{"compound": "slab model of the orthorhombic Pca21 Hf₀.₅Zr₀.₅O₂ (101) surface (free-standing, 8 cation layers)", "system": "P along c, Hf and Zr ordered on alternate planes, adsorption of 1 × (Cl⁻ on the positive side, H⁺ on the negative side) per 37 Å²", "method": "r2SCAN on r2SCAN+rVV10 geometries", "remark": "not checked against measurements; the bare film is only metastable", "total-energy change per pair of compensating surface charges, relative to the bare film, with HCl consumed (negative if favored) [eV]": -3.598}
{"compound": "slab model of the orthorhombic Pca21 HfO₂ (101) surface (free-standing, 8 cation layers)", "system": "c as the polar axis, (1 O²⁻ added at +P, 1 O²⁻ removed at −P) per 36 Å²", "method": "LDA on r2SCAN+rVV10 geometries", "remark": "not checked against measurements; includes the effect of the field from its faces' net charge; the bare film is only metastable", "per-pair energy of adding charges to the surfaces of the bare film (negative means energetically favourable) [eV]": -0.480}
{"compound": "a free-standing (110) film of 6 cation layers cut from tetragonal (P42/nmc) ZrO2", "system": "indexed on a 3.6 × 3.6 × 5.2 Å cell, with 4 H2O taken up on each face per 26 Å² cell", "method": "LDA on r2SCAN+rVV10 geometries", "remark": "the same calculation in r2SCAN+rVV10 missed its lab check; the bare film is only metastable", "E_ads per H₂O on the clean slab (negative if exothermic) [eV]": -1.650}